DFT results

[r2SCAN+rVV10] KAuSn2 [I-42m]: theoretical band gap = 0.4 eV
[HSE06 with spin-orbit coupling] Cu2PtCl6 [R-3]: theoretical band gap = 1.9 eV
[PBE] Ba3Ge2N2 [P21/m]: theoretical band gap = 0.0 eV
[r²SCAN] LaLu2BiO6 [P21/m]: theoretical band gap = 3.6 eV
[PBE] AlPO4 [Cm]: theoretical band gap = 5.6 eV; vs experiment: AlPO4 (phase not stated): optical gap 8.1 eV
[HSE06] CsNaHfCl6 [F-43m]: theoretical band gap = 5.4 eV
[r2SCAN+rVV10] NiMnI [P4/nmm]: theoretical band gap = 0.0 eV
[r²SCAN] BiCuCl4 [I41/a]: theoretical band gap = 1.6 eV
[HSE06] Li4HgS3 [C2/m]: theoretical band gap = 3.8 eV
[r²SCAN] KAg3O2 [Cmme]: theoretical band gap = 1.3 eV
[HSE06] RhTaTe4 [C2/m]: theoretical band gap = 0.0 eV
[r²SCAN] NaV2O4 [Cmcm]: theoretical band gap = 0.1 eV
[r2SCANh] Cd4Ga3Al5S16 [I-4]: theoretical band gap = 3.7 eV
[r²SCAN] Sr2InReO6 [P21/c]: theoretical band gap = 0.1 eV
[r²SCAN] PbPt2O6 [Pnnm], without spin polarization: theoretical band gap = 0.9 eV
[HSE06] AgAlP2Se6 [C2]: theoretical band gap = 2.0 eV; vs experiment: AgAlP2Se6 (monoclinic): band gap 2.42 eV